Task: estimate the scalar-relativistic r2SCAN result for a two-atom system of uncharged Cl and Bi in free space (lowest electronic state found, unrestricted calculation).
Answer: net number of unpaired spins (1.4 Å apart) 2, net number of unpaired spins (1.5 Å apart) 2, net number of unpaired spins (1.6 Å apart) 2, net number of unpaired spins (1.8 Å apart) 2, net number of unpaired spins (2 Å apart) 2 and net number of unpaired spins (2.2 Å apart) 2

Task: estimate the rev-vdW-DF2 result for the NO adlayer on the Si-terminated TaSi₂(10-12) surface (periodic surface cell of 1.53 square nanometres) (remark: the surface itself rearranges; at best metastable in rev-vdW-DF2; lies above a mixture of thinner and denser layers in rev-vdW-DF2).
Answer: work function (8.5 per nm²) 6.11 eV and mean Bader charge per adsorbate (8.5 per nm²) -1.31 e

Task: estimate the optB88-vdW//rev-vdW-DF2 result for the reaction SiClI* → SiI* + Cl* on Si-terminated ZrSi2(021) (axes c < a < b) (remark: not checked against measurements).
Answer: reaction energy (each species adsorbed separately) -0.81 eV

Q: What does r2SCAN+rVV10//rev-vdW-DF2 give for the reaction TiBr4(g) + 10/3 SiH3CH3(g) → TiSi2(s) + 4/3 SiBr3CH3(g) + 4 H2(g) + 2 CH4(g) (remark: this method missed its lab check, putting depositions too far uphill)?
A: The electronic reaction energy is -0.86 eV, the reaction free energy with each gas at 1 bar (200 °C) is -2.14 eV, the reaction free energy with each gas at 1 bar (300 °C) is -2.39 eV and the reaction free energy with each gas at 1 bar (400 °C) is -2.66 eV.